An In atom (bonded to 5 O; 3.87 Å from the defect) at interstitial H (charge +1; as a hydroxyl; nearest metals Zn at 2.3 Å, Zn at 2.4 Å, Zn at 2.5 Å, In at 2.5 Å and In at 2.7 Å) in InGaZnO₄ in the amorphous state was studied in LAK on r2SCAN geometries (remark: such values missed their lab check, which had only other elements; a learned potential made the glass; the sign means little, as η is near 1), where its quadrupole coupling C_Q of ¹¹⁵In equals 264 MHz.